{"compound": "RbAuF6", "space_group": "R-3", "system": "neutral F interstitial, 24-atom cell", "method": "PBEsol", "net spin magnetisation per cell [μB]": 1, "largest local spin magnetic moment μ_spin [μB]": 0.502}
{"compound": "orthorhombic CrIn2O8Te", "space_group": "No. 65", "system": "(0 1 0) face, 6.9 Å film", "method": "r²SCAN", "largest local spin magnetic moment μ_spin [μB]": 1.804}
{"compound": "Y5Ga2Sn", "space_group": "Fmmm", "system": "Cd substituting for Sn, 1 in 4", "method": "r²SCAN", "a-axis length [Å]": 11.02, "unit cell dimension b [Å]": 11.02, "lattice parameter c [Å]": 14.11, "⟨d⟩ from the doped site to its 10 NNs [Å]": 3.303, "relative variation of the volume per atom [%]": 0.249}
{"compound": "orthorhombic As2B4PSb", "space_group": "No. 25", "system": "sulfur substitutional on phosphorus (S_P), 1 in 8", "method": "LDA", "theoretical widest band gap in the vicinity of the Fermi level [eV]": 0.469, "theoretical gap between the highest occupied and lowest unoccupied levels [eV]": 0.000}
{"compound": "tetragonal La8Sn5Te", "space_group": "No. 82", "system": "neutral tin vacancy (V_Sn) (site 2 of 2), 28-atom cell", "method": "r2SCAN+SOC", "electronic DOS in a window of about ±0.4 eV centered on the Fermi energy [states/eV per atom]": 0.913}
{"compound": "rhombohedral Cu3S3TaTe", "space_group": "No. 160", "system": "neutral oxygen interstitial (O_i), 32-atom cell, from the pure elements", "method": "SevenNet-l3i5 (machine-learned potential)", "formation energy [eV]": -1.08}
{"compound": "tetragonal Co4Ga5Mn", "space_group": "No. 123", "method": "PBEsol", "transverse sound velocity vt of the polycrystalline aggregate [km/s]": 2.990, "ΘD (elastic) [K]": 438.2}
{"compound": "tetragonal CoHf4Ru", "space_group": "No. 123", "method": "PBEsol", "theoretical band gap Eg [eV]": 0.00}